Simulation summary

amorphous phase of In-Ga-Zn-O with 5:1:6 cation stoichiometry, In atom (with a share of the trapped electrons; neighbours O at 2.15, 2.17, 2.24 and 2.49 Å; nearest metal Zn at 2.72 Å; 3.1 Å from the defect) at interstitial H (charge -1; as a hydroxyl; nearest metals Zn at 2.4 Å, Zn at 2.4 Å, In at 2.6 Å, In at 2.7 Å and Ga at 3.1 Å) / LAK on r2SCAN geometries (remark: such values missed their lab check, which had only other elements; a learned potential made the glass; it may ionize in a larger cell; metals trap two of the electrons, and in HSE06 such forms are almost never as stable as charge +1) / ¹¹⁵In C_Q -322 MHz / η$_Q$ 0.71
amorphous In-Ga oxide (In:Ga = 1:1), In atom (bonded to 5 O; 3.07 Å from the defect) (the lower in coupling of 2 such) at interstitial H (charge -1; as H on metal; nearest metals Ga at 1.7 Å, Ga at 2.0 Å, In at 3.1 Å, In at 3.1 Å and In at 3.3 Å) / r²SCAN (remark: such values missed their lab check, which had only other elements; a learned potential made the glass; usually not the lowest form at this charge) / ¹¹⁵In C_Q -262 MHz / η$_Q$ 0.84